DFT results

Within PBE, ZrMg2 (Fd-3m) is found to have a DOS within ~0.2 eV of EF of 1.708 states/eV per atom.

TaTi3Si3Ge (Pm) was studied in vdW-DF-cx, where its DOS within ~0.2 eV of EF equals 0.597 states/eV per atom.

Within PBE, TiNbCN (R3m) (+1.12% shear, axes [1-100] and [0001]) is found to have a DOS within ~0.2 eV of EF of 0.355 states/eV per atom, a strain-induced change in total energy of 0.797 meV per atom and a stress in shear of 2.164 GPa.

Within PBE, TaNb2CN2 (Immm) (+0.5% uniaxial strain along [010]) is found to have a DOS within ~0.2 eV of EF of 0.428 states/eV per atom.

BaHg2P2 (P-3m1) was studied in LDA, where its DOS within ~0.2 eV of EF equals 0.065 states/eV per atom.

BiVSe4 (P-6m2) was studied in LAK, where its DOS within ~0.2 eV of EF equals 0.419 states/eV per atom, its spin polarisation near the Fermi level equals 21.67 % and its largest on-site spin moment equals 1.284 μ_B.

YCo4Ni (P-6m2) (+2.25% shear, axes [11-20] and [0001]) was studied in PBE, where its DOS within ~0.2 eV of EF equals 1.393 states/eV per atom, its spin polarisation near the Fermi level equals -75.36 %, its largest on-site spin moment equals 1.516 μ_B, its strain-induced change in total energy equals 0.849 meV per atom and its stress in shear equals 0.934 GPa.

Within PBEsol, CoAgCu2 (Pmm2) is found to have a DOS within ~0.2 eV of EF of 0.881 states/eV per atom, an average Fermi velocity of 2.937 10⁵ m/s, a spin polarisation near the Fermi level of -61.38 % and a largest on-site spin moment of 1.509 μ_B.